Calculations on CdBeSSe [P-4m2] with HSE06 yield a computed E_gap of 2.69 eV.